DFT results

formula	system	theory	remark	result
gaseous MoH(CO)5	name: pentacarbonylhydridomolybdenum	PBE0-D3(BJ)//ωB97X-D3(BJ)	not checked against measurements	VIE 8.37 eV; adiabatic ionization energy 7.32 eV; vertical electron affinity 2.67 eV; adiabatic EA 3.17 eV; E(neutral) − E(anion) at the anion's equilibrium geometry 3.59 eV
gaseous Si(nPr)Cl3	name: trichloro(propyl)silane	B2GP-PLYP-D3(BJ)//ωB97X-D3(BJ)	not checked against measurements	VIE 10.91 eV; adiabatic ionization energy 10.04 eV; E(neutral) − E(anion) at the anion's equilibrium geometry 2.46 eV